Calculated properties

crystal & system & functional & remark & initial-state O 1s core-level binding energy shift relative to the O average in the defect-free film [eV] & defect-induced initial-state shift in the O 1s binding energy of the same atom [eV] \\
\hline
amorphous phase of InGaZnO$_{4}$ (3 K/ps quench) & O atom (bonded to 1 In, 1 Ga and 2 Zn; 3.90 Å from the defect) at interstitial H (charge -1; as H on metal; nearest metals Zn at 1.8 Å, In at 2.0 Å, In at 2.4 Å, Ga at 2.7 Å and Ga at 2.7 Å) & r2SCAN & not checked against measurements; a learned potential made the glass; usually not the lowest form at this charge; without the cell's charged background, about 0.2 eV higher per unit of positive charge; with the core hole its sign may differ & 0.23 & -0.15 \\